Simulation summary

formula & case & method & remark & bulk-referenced ionization potential (average of the two surfaces) [eV] \\
\hline
isolated HfO2(100) slab of 5 cation layers cleaved from the bulk polar orthorhombic Pmn21 phase & pristine surface, indexed using lattice parameters 3.4, 5.1 and 3.8 Å & HSE06 on r²SCAN+rVV10 geometries & this method missed its lab check; the k-mesh can miss a band edge & 6.29 \\
freestanding (100)-oriented antipolar Pbca ZrO2 thin film with a thickness of 6 cation layers & indexing cell: 10.1 × 5.3 × 5.1 Å, surface substitution: O → 2 F, count on each face: 1 per 27 Å² cell & one-shot HSE06 on r²SCAN+rVV10 orbitals and geometries & this method missed its lab check; the k-mesh can miss a band edge & 9.75 \\